- amorphous InGaZnO4 of low density (5.24 g/cm³), O atom (bonded to 1 In, 1 Ga and 1 Zn; 3.97 Å from the defect) at an O vacancy (charge +2; the missing O was bonded to 1 In, 1 Ga and 1 Zn; nearest metals In at 2.2 Å, Zn at 2.7 Å, Ga at 2.8 Å, Zn at 3.0 Å and Zn at 3.2 Å): HSE06 on r2SCAN geometries (remark: such values missed their lab check; a learned potential made the glass) C_Q (e²qQ/h) of ¹⁷O 4.07 MHz